First-principles data

SnGeSi4N8 (space group Pm), neutral missing Si atom (v(Si)) (site 1 of 4), simulation box of 28 atoms
functional: PBEsol
remark: doubtful
max. atomic spin moment m_s: 0.717 Bohr magnetons

RuCo6(0 0 1) surface (space group C2/m), 5.5 Å thin film
functional: PBEsol
near-Fermi-level density of states (DOS, window half-width ≈ 0.2 eV): 1.632 states/eV per atom
near-E_F spin polarization: -37.68 %
max. atomic spin moment m_s: 1.775 Bohr magnetons

HfZrO4 (space group P-4m2), N substituting for O (next to 2 Hf), under -1% of biaxial strain in the (001) plane, 25% N
functional: PBEsol
cell length a: 3.533 Å
lattice parameter c: 5.199 Å
average nearest-neighbor distance at the 2-coordinate dopant site: 2.180 Å
ΔV/V (per-atom volumes): 0.211 %

TiO2 (space group Pnma), (010) surface, 7.5 Å film
functional: PBEsol
surface energy γ: 0.44 J/m^2
lab value: TiO2 (rutile, P42/mnm): mean surface energy 2.2 J/m² (anhydrous surface)